DFT results

O2 adsorbed on Hf/N-terminated HfN(100)
functional: detailed balance with unit sticking on optB88-vdW//rev-vdW-DF2
remark: the same calculation in rev-vdW-DF2 missed its lab check on binding energies; the program warned about an electronic state
base-10 logarithm of the desorption rate constant in s⁻¹ at 200 °C: -29.5
base-10 logarithm of the desorption rate constant in s⁻¹ at 300 °C: -21.4
base-10 logarithm of the desorption rate constant in s⁻¹ at 400 °C: -15.8

SiBr3I on Si-terminated Mo3Si(110)
functional: detailed balance with unit sticking on rev-vdW-DF2
remark: this method missed its lab check on binding energies
base-10 logarithm of the desorption rate constant in s⁻¹ at 200 °C: 8.1
base-10 logarithm of the desorption rate constant in s⁻¹ at 300 °C: 9.6
base-10 logarithm of the desorption rate constant in s⁻¹ at 400 °C: 10.6

SiF3CH3(ads) on TiSi2(021) (C49 structure, Si termination, a < c < b)
functional: detailed balance with unit sticking on rev-vdW-DF2
remark: this method missed its lab check on binding energies
base-10 logarithm of the desorption rate constant in s⁻¹ at 200 °C: 13.0
base-10 logarithm of the desorption rate constant in s⁻¹ at 300 °C: 13.3
base-10 logarithm of the desorption rate constant in s⁻¹ at 400 °C: 13.5

N(CH3)3 adsorbate on Mo(110)
functional: detailed balance with unit sticking on r2SCAN+rVV10//rev-vdW-DF2
remark: the same calculation in rev-vdW-DF2 missed its lab check on binding energies
base-10 logarithm of the desorption rate constant in s⁻¹ at 200 °C: 3.1
base-10 logarithm of the desorption rate constant in s⁻¹ at 300 °C: 5.4
base-10 logarithm of the desorption rate constant in s⁻¹ at 400 °C: 7.0

Ir(acac)(CO)2 on Ir(111), acac: acetylacetonate
functional: detailed balance with unit sticking on RPBE//rev-vdW-DF2
remark: the same calculation in rev-vdW-DF2 missed its lab check on binding energies
base-10 logarithm of the desorption rate constant in s⁻¹ at 200 °C: 8.7
base-10 logarithm of the desorption rate constant in s⁻¹ at 300 °C: 10.4
base-10 logarithm of the desorption rate constant in s⁻¹ at 400 °C: 11.5

CH3CH(CH3)CH(CH3)CH3 adsorbate on Ru(10-15)
functional: detailed balance with unit sticking on r2SCAN+rVV10//rev-vdW-DF2
remark: the same calculation in rev-vdW-DF2 missed its lab check on binding energies
base-10 logarithm of the desorption rate constant in s⁻¹ at 200 °C: 4.0
base-10 logarithm of the desorption rate constant in s⁻¹ at 300 °C: 6.2
base-10 logarithm of the desorption rate constant in s⁻¹ at 400 °C: 7.7

Al(CH3CH(CH2)CH3)3/Al3Sc(111) (Al/Sc-terminated)
functional: detailed balance with unit sticking on r2SCAN+rVV10//rev-vdW-DF2
remark: the same calculation in rev-vdW-DF2 missed its lab check on binding energies
base-10 logarithm of the desorption rate constant in s⁻¹ at 200 °C: 2.4
base-10 logarithm of the desorption rate constant in s⁻¹ at 300 °C: 5.2
base-10 logarithm of the desorption rate constant in s⁻¹ at 400 °C: 7.2

SiO adsorbed on the Al/Co termination of CoAl(110)
functional: detailed balance with unit sticking on r2SCAN+rVV10//rev-vdW-DF2
remark: the same calculation in rev-vdW-DF2 missed its lab check on binding energies; the slab's lower magnetic state isn't used
base-10 logarithm of the desorption rate constant in s⁻¹ at 200 °C: -17.2
base-10 logarithm of the desorption rate constant in s⁻¹ at 300 °C: -11.4
base-10 logarithm of the desorption rate constant in s⁻¹ at 400 °C: -7.3

NiCp(NO) adsorbed on Si-terminated NiSi2(111)
functional: detailed balance with unit sticking on r2SCAN+rVV10//rev-vdW-DF2
remark: the same calculation in rev-vdW-DF2 missed its lab check on binding energies
base-10 logarithm of the desorption rate constant in s⁻¹ at 200 °C: -1.8
base-10 logarithm of the desorption rate constant in s⁻¹ at 300 °C: 1.5
base-10 logarithm of the desorption rate constant in s⁻¹ at 400 °C: 3.8

SiBr2Cl2 on Si-terminated Mo5Si3(110)
functional: detailed balance with unit sticking on r2SCAN+rVV10//rev-vdW-DF2
remark: the same calculation in rev-vdW-DF2 missed its lab check on binding energies
base-10 logarithm of the desorption rate constant in s⁻¹ at 200 °C: 12.2
base-10 logarithm of the desorption rate constant in s⁻¹ at 300 °C: 13.0
base-10 logarithm of the desorption rate constant in s⁻¹ at 400 °C: 13.4

C2H6 adsorbed on Ru/Si-terminated CsCl-type RuSi(110)
functional: detailed balance with unit sticking on optB88-vdW//rev-vdW-DF2
remark: the same calculation in rev-vdW-DF2 missed its lab check on binding energies
base-10 logarithm of the desorption rate constant in s⁻¹ at 200 °C: 11.4
base-10 logarithm of the desorption rate constant in s⁻¹ at 300 °C: 11.8
base-10 logarithm of the desorption rate constant in s⁻¹ at 400 °C: 12.0

CH3F adsorbed on Ni-terminated δ-Ni2Si(100) (axes b < a < c)
functional: detailed balance with unit sticking on rev-vdW-DF2
remark: this method missed its lab check on binding energies
base-10 logarithm of the desorption rate constant in s⁻¹ at 200 °C: 11.4
base-10 logarithm of the desorption rate constant in s⁻¹ at 300 °C: 11.9
base-10 logarithm of the desorption rate constant in s⁻¹ at 400 °C: 12.2

CH3NH2 on Si-terminated TaSi2(10-12)
functional: detailed balance with unit sticking on optB88-vdW//rev-vdW-DF2
remark: the same calculation in rev-vdW-DF2 missed its lab check on binding energies
base-10 logarithm of the desorption rate constant in s⁻¹ at 200 °C: 6.8
base-10 logarithm of the desorption rate constant in s⁻¹ at 300 °C: 8.5
base-10 logarithm of the desorption rate constant in s⁻¹ at 400 °C: 9.7

HCN on a ScSi(010) surface terminated by both Sc and Si atoms (indexed with c < a < b)
functional: detailed balance with unit sticking on r2SCAN+rVV10//rev-vdW-DF2
remark: the same calculation in rev-vdW-DF2 missed its lab check on binding energies
base-10 logarithm of the desorption rate constant in s⁻¹ at 200 °C: -3.3
base-10 logarithm of the desorption rate constant in s⁻¹ at 300 °C: 0.1
base-10 logarithm of the desorption rate constant in s⁻¹ at 400 °C: 2.5

SiH3Cl adsorbed on the Co/Si termination of CoSi(100)
functional: detailed balance with unit sticking on rev-vdW-DF2
remark: this method missed its lab check on binding energies
base-10 logarithm of the desorption rate constant in s⁻¹ at 200 °C: 0.5
base-10 logarithm of the desorption rate constant in s⁻¹ at 300 °C: 3.3
base-10 logarithm of the desorption rate constant in s⁻¹ at 400 °C: 5.2

Al(CH3CH(CH2)CH3)2Cp adsorbed on Al/Ni-terminated NiAl(110)
functional: detailed balance with unit sticking on optB88-vdW//rev-vdW-DF2
remark: the same calculation in rev-vdW-DF2 missed its lab check on binding energies; some starts fell apart, so it may be short-lived
base-10 logarithm of the desorption rate constant in s⁻¹ at 200 °C: 6.3
base-10 logarithm of the desorption rate constant in s⁻¹ at 300 °C: 8.5
base-10 logarithm of the desorption rate constant in s⁻¹ at 400 °C: 10.0

CO adsorbed on the Al/Rh termination of RhAl(110)
functional: detailed balance with unit sticking on RPBE//rev-vdW-DF2
remark: the same calculation in rev-vdW-DF2 missed its lab check on binding energies
base-10 logarithm of the desorption rate constant in s⁻¹ at 200 °C: 0.2
base-10 logarithm of the desorption rate constant in s⁻¹ at 300 °C: 2.9
base-10 logarithm of the desorption rate constant in s⁻¹ at 400 °C: 4.7

SiCl3I on Si-terminated CoSi2(111)
functional: detailed balance with unit sticking on rev-vdW-DF2
remark: this method missed its lab check on binding energies
base-10 logarithm of the desorption rate constant in s⁻¹ at 200 °C: 12.2
base-10 logarithm of the desorption rate constant in s⁻¹ at 300 °C: 12.9
base-10 logarithm of the desorption rate constant in s⁻¹ at 400 °C: 13.4

SiH4 adsorbed on the Si/Ti termination of Ti5Si3(0001)
functional: detailed balance with unit sticking on optB88-vdW//rev-vdW-DF2
remark: the same calculation in rev-vdW-DF2 missed its lab check on binding energies; the program warned about an electronic state
base-10 logarithm of the desorption rate constant in s⁻¹ at 200 °C: -7.5
base-10 logarithm of the desorption rate constant in s⁻¹ at 300 °C: -3.3
base-10 logarithm of the desorption rate constant in s⁻¹ at 400 °C: -0.4

SiH3Br adsorbed on Si-terminated TiSi(210) (axes b < c < a)
functional: detailed balance with unit sticking on optB88-vdW//rev-vdW-DF2
remark: the same calculation in rev-vdW-DF2 missed its lab check on binding energies
base-10 logarithm of the desorption rate constant in s⁻¹ at 200 °C: 1.3
base-10 logarithm of the desorption rate constant in s⁻¹ at 300 °C: 4.0
base-10 logarithm of the desorption rate constant in s⁻¹ at 400 °C: 5.8

(CH3)3CNH2/t-MoSi2(112) (Si-terminated)
functional: detailed balance with unit sticking on rev-vdW-DF2
remark: this method missed its lab check on binding energies
base-10 logarithm of the desorption rate constant in s⁻¹ at 200 °C: 3.7
base-10 logarithm of the desorption rate constant in s⁻¹ at 300 °C: 6.0
base-10 logarithm of the desorption rate constant in s⁻¹ at 400 °C: 7.6

cod adsorbed on Al-terminated θ-CuAl2(001), cod: 1,5-cyclooctadiene
functional: detailed balance with unit sticking on r2SCAN+rVV10//rev-vdW-DF2
remark: the same calculation in rev-vdW-DF2 missed its lab check on binding energies
base-10 logarithm of the desorption rate constant in s⁻¹ at 200 °C: 2.4
base-10 logarithm of the desorption rate constant in s⁻¹ at 300 °C: 5.1
base-10 logarithm of the desorption rate constant in s⁻¹ at 400 °C: 6.9

c-CH(SiI3)CHCHCHCH on NiSi(111) with mixed Ni/Si termination
functional: detailed balance with unit sticking on rev-vdW-DF2
remark: this method missed its lab check on binding energies
base-10 logarithm of the desorption rate constant in s⁻¹ at 200 °C: -1.7
base-10 logarithm of the desorption rate constant in s⁻¹ at 300 °C: 2.1
base-10 logarithm of the desorption rate constant in s⁻¹ at 400 °C: 4.8

AlH3(N(CH3)3) adsorbed on Ni(111)
functional: detailed balance with unit sticking on rev-vdW-DF2
remark: this method missed its lab check on binding energies
base-10 logarithm of the desorption rate constant in s⁻¹ at 200 °C: -13.6
base-10 logarithm of the desorption rate constant in s⁻¹ at 300 °C: -8.3
base-10 logarithm of the desorption rate constant in s⁻¹ at 400 °C: -4.6

AlBr2Cl on Al-terminated Al3Ta(110)
functional: detailed balance with unit sticking on optB88-vdW//rev-vdW-DF2
remark: the same calculation in rev-vdW-DF2 missed its lab check on binding energies
base-10 logarithm of the desorption rate constant in s⁻¹ at 200 °C: -7.2
base-10 logarithm of the desorption rate constant in s⁻¹ at 300 °C: -3.0
base-10 logarithm of the desorption rate constant in s⁻¹ at 400 °C: -0.1

SiBr2Cl2/t-WSi2(112) (Si-terminated)
functional: detailed balance with unit sticking on optB88-vdW//rev-vdW-DF2
remark: the same calculation in rev-vdW-DF2 missed its lab check on binding energies
base-10 logarithm of the desorption rate constant in s⁻¹ at 200 °C: 11.2
base-10 logarithm of the desorption rate constant in s⁻¹ at 300 °C: 12.1
base-10 logarithm of the desorption rate constant in s⁻¹ at 400 °C: 12.7

Ru(CO)5 on Al-terminated RuAl(100)
functional: detailed balance with unit sticking on optB88-vdW//rev-vdW-DF2
remark: the same calculation in rev-vdW-DF2 missed its lab check on binding energies
base-10 logarithm of the desorption rate constant in s⁻¹ at 200 °C: -3.0
base-10 logarithm of the desorption rate constant in s⁻¹ at 300 °C: 1.0
base-10 logarithm of the desorption rate constant in s⁻¹ at 400 °C: 3.7

C6H6 adsorbate on Rh(211)
functional: detailed balance with unit sticking on RPBE//rev-vdW-DF2
remark: the same calculation in rev-vdW-DF2 missed its lab check on binding energies
base-10 logarithm of the desorption rate constant in s⁻¹ at 200 °C: 7.2
base-10 logarithm of the desorption rate constant in s⁻¹ at 300 °C: 8.9
base-10 logarithm of the desorption rate constant in s⁻¹ at 400 °C: 10.1

surface-bound HCl on PtSi (011) in the b < a < c axis setting, Si-terminated
functional: detailed balance with unit sticking on optB88-vdW//rev-vdW-DF2
remark: the same calculation in rev-vdW-DF2 missed its lab check on binding energies
base-10 logarithm of the desorption rate constant in s⁻¹ at 200 °C: 11.3
base-10 logarithm of the desorption rate constant in s⁻¹ at 300 °C: 11.7
base-10 logarithm of the desorption rate constant in s⁻¹ at 400 °C: 12.0

SiI3N(CH3)2 on Si-terminated NbSi2(10-12)
functional: detailed balance with unit sticking on rev-vdW-DF2
remark: this method missed its lab check on binding energies
base-10 logarithm of the desorption rate constant in s⁻¹ at 200 °C: 8.2
base-10 logarithm of the desorption rate constant in s⁻¹ at 300 °C: 10.0
base-10 logarithm of the desorption rate constant in s⁻¹ at 400 °C: 11.3

adsorbed SiH3N(C(CH3)(NCH3))(CH3) on the (111) surface of copper
functional: detailed balance with unit sticking on r2SCAN+rVV10//rev-vdW-DF2
remark: the same calculation in rev-vdW-DF2 missed its lab check on binding energies; some starts fell apart, so it may be short-lived
base-10 logarithm of the desorption rate constant in s⁻¹ at 200 °C: 3.8
base-10 logarithm of the desorption rate constant in s⁻¹ at 300 °C: 6.5
base-10 logarithm of the desorption rate constant in s⁻¹ at 400 °C: 8.4

PH3 on Mo/N-terminated β-Mo2N(001)
functional: detailed balance with unit sticking on optB88-vdW//rev-vdW-DF2
remark: the same calculation in rev-vdW-DF2 missed its lab check on binding energies
base-10 logarithm of the desorption rate constant in s⁻¹ at 200 °C: 2.8
base-10 logarithm of the desorption rate constant in s⁻¹ at 300 °C: 4.9
base-10 logarithm of the desorption rate constant in s⁻¹ at 400 °C: 6.4